Computed values

| formula | symmetry | case | theory | remark | result | observed |
|---|---|---|---|---|---|---|
| bare Pnma-NiSi(010) (shortest cell edge along b) | - | surface Ni atom (bonded to 4 Si, and to N of the adsorbate; 0.2 Å above the adsorbate-free surface's top heavy atom; one of 2 alike) beside intact adsorbed Sn(NMe2)4, at a coverage of 0.44/nm² | PBEsol ΔSCF on r²SCAN+rVV10 geometries | its lab check passed, but had no case like this; the thin slab distorts; the surface is metastable, as it has a lower form; at best metastable, as a reacted form is lower | ΔBE(Ni 2p3/2) vs. the substrate peak -0.69 eV | - |
| germanium (100)-(2×1) surface, dimer dangling bonds each saturated by one H | - | reaction Ge-H* + Ti(OiPr)4 → Ge-OiPr* + TiH(OiPr)3 (ligand's swap with surface hydrogen), periodic surface cell, 1.28 nm² | rev-vdW-DF2//r²SCAN+rVV10 | not checked against measurements; crowded by its periodic images | surface reaction barrier from the adsorbed reactant, E_act 1.25 eV; ΔE‡ measured from the infinitely separated reactants 0.53 eV; reverse reaction barrier relative to the adsorbed product state 0.07 eV | - |
| monoclinic hafnium oxide | P2_1/c | lithium interstitial defect next to a magnesium-for-hafnium substitution, charge 0, spin 1/2, about C1 symmetry, nucleus: O with 1 Li at 1.97 Å and 3 Hf at 2.08 to 2.25 Å, 2.63 Å from the atom with the most spin | PBEsol on HSE06 geometries | this charge is never the stable one | a_iso(¹⁷O) -7.42 MHz; anisotropic ¹⁷O hyperfine coupling constant b (A∥ = a + 2b) -10.6 MHz; net unpaired spin inside the atomic Voronoi polyhedron 0.066 electrons | - |
| sapphire (alumina) | - | zinc-for-aluminum substitution next to a silicon-for-aluminum substitution, charge +1, spin 1/2, about C1 symmetry, nucleus: O with 3 Al at 1.84 to 1.95 Å and 1 Zn at 1.92 Å, 2.7 Å from the atom with the most spin | r²SCAN on HSE06 geometries | - | ¹⁷O nuclear quadrupole coupling e²Qq/h -3.82 MHz; net unpaired spin inside the atomic Voronoi polyhedron 0.148 electrons | - |
| a single Au adatom at a B step (with a triangular microfacet) of Os(0001) | - | - | DFT (PBEsol) | the same calculation in r2SCAN+rVV10 missed its lab check on barriers | terrace hopping barrier, upper terrace 0.150 eV; activation energy for adatom hopping along the foot of the step 0.512 eV; descent saddle-point energy for the hop mechanism, relative to the upper-edge adsorption site 0.347 eV; saddle-point energy for hopping down the step relative to the terrace-diffusion saddle point 0.048 eV | - |
| reaction Rh(EtCp)(CO)2* → Rh(cyclo[C(CHCH3)CHCHCHCH])(CO)2* + H* on Rh(111) precovered with 5.7 NH per nm² | - | cell cross-section 1.57 nm^2 | harmonic transition-state theory on rev-vdW-DF2 | this method missed its lab check on clean surfaces' barriers; may be too fast, as any rise to the separated fragments isn't counted | base-10 logarithm of the forward reaction rate constant in s⁻¹ at 200 °C 6.2; base-10 logarithm of the forward reaction rate constant in s⁻¹ at 300 °C 7.3; base-10 logarithm of the forward reaction rate constant in s⁻¹ at 400 °C 8.2; base-10 logarithm of the reaction probability per incident gas molecule at 300 °C, if not blocked by the layer 0.0 | - |
| Al(CH3)2* on Al-terminated Ni2Al3(10-11) | - | - | rev-vdW-DF2 | - | Bader net charge Q_ads -0.39 e; work-function difference between the surface with and without the adsorbate, one adsorbate per 1.21 nm² 0.01 eV; upper end of the adsorbate's harmonic vibrational spectrum 3010 cm^-1 | - |
| fluorinated C-type (bixbyite) In2O3(111) with 3.4 μ-F per nm² | - | etch step *InF2 + *O + HF(g) + H2O(g) → *InF2-F + *O-H + H2O(g) (HF splitting its H-F bond over InF2 and O, with H2O as the proton's relay), supercell cross-section 1.78 nm² | HSE06-D3(BJ)//r²SCAN+rVV10 | not checked against measurements | total adsorption energy of the two co-adsorbed reactants (negative for exothermic adsorption) -1.59 eV; reaction energy from separated reactants to separated products -1.02 eV; ΔE_rxn from isolated reactants to adsorbed products (before desorption) -1.59 eV; desorption energy E_des of the volatile product 0.57 eV | - |
| VC | Fm-3m | (100) surface, 16.6 Å slab, relaxed in the 1×1 cell, cut between atomic planes 2.07 Å apart, with V and C outermost on both sides | r2SCAN meta-GGA | - | workfunction 4.3 eV | VC (Fm-3m): work function 3.85 eV (298 K) |
| tantalum diboride (TaB2) | P6/mmm | vacancy-assisted niobium migration, substituting for Ta, as a complex with a vacant Ta site | r2SCAN meta-GGA | not checked against measurements; the ideal crystal is unstable in this method; activation energies built on it missed their lab check | activation energy for migration within the (001) plane 6.14 eV; Em (3D), upper bound 8.36 eV; E_saddle,max (solute hops) − E_min (solute–vacancy pair) 5.96 eV | - |
| cuprite (cuprous oxide) | - | hydrogen interstitial defect, charge 0, D2d symmetry, local vibrational mode: the highest of 2 found about its light atoms | HSE06 at r²SCAN's lattice | - | harmonic frequency ω 1052 cm^-1 | - |
| a-In-Ga-O (cation ratio In:Ga = 1:2) | - | O atom (bonded to 1 In and 2 Ga; 2.88 Å from the defect) at an O vacancy holding one H (charge -1; as H on metal; the missing O was bonded to 3 Ga; nearest metals Ga at 1.9 Å, Ga at 2.1 Å, Ga at 2.4 Å, Ga at 2.7 Å and Ga at 3.4 Å) | HSE06 on r²SCAN geometries | such values missed their lab check; a learned potential made the glass; it may ionize in a larger cell; metals trap two of the electrons, and in HSE06 such forms are almost never as stable as charge +1 | ¹⁷O QCC (C_Q) 3.94 MHz | - |
| silicon-I | - | oxygen interstitial defect next to a zinc substitutional, net magnetization 1 μB (q = -1), 0 μB (q = -2) | DD-r²SCAN | the pair isn't bound at some charges; such values missed their lab check | vertical photoionisation energy for electron release from charge state -2 0.52 eV; vertical luminescence energy for valence-band hole capture, initial defect charge -2 0.63 eV | - |
| a-Si3N4 surface model with NH2 and NH terminations (areal densities of 4.3 and 4.3 nm⁻², respectively) | - | band of the N-H stretch of weakly hydrogen-bonded NH bonded to two Si (one mode per cell) at the reacting site after the step N-H* + Hf(NMe2)4 → N-Hf(NMe2)3* + HNMe2, supercell cross-section 1.2 nm² | rev-vdW-DF2 | not checked against measurements; one small patch, and a learned potential made the glass; the product may have lower forms | IR intensity per cell with the field normal to the surface 14 km/mol | - |
| BH2 adsorbed on Mo(321) precovered with 10.8 F per nm² | - | 1.11 nm² cell | RPBE//rev-vdW-DF2 | the same calculation in rev-vdW-DF2 missed its lab check on clean surfaces | reaction energy of formation from gaseous BH3 and gaseous H2 -0.95 eV; change in E_ads with respect to the pristine surface (positive = less strongly bound) 1.36 eV | - |
| clean (0001)-oriented ruthenium surface | - | one impact of a neutral 35 eV Ar atom, normal incidence, aimed 0.1 Å from the topmost Ru atom, impact parameters 0.10 Å to top-layer Ru and 1.48 Å to Ru lying 2.0 Å below the top, slab temperature 0 K | PBEsol on r²SCAN geometries | not checked against measurements; not converged with the k-mesh; one trajectory, not a mean | permanent energy change of the relaxed substrate and any sputtered or scattered species at rest, referenced to the unbombarded substrate and free projectile 3.12 eV | - |